First-principles data

MnFeO(PO4) [P4122] was studied in r²SCAN+U, where its max. atomic moment equals 4.14 μB, its μ_0M_s equals 0.00 T and its FM stabilisation energy against the most favourable competing order equals -133.8 meV per magnetic atom.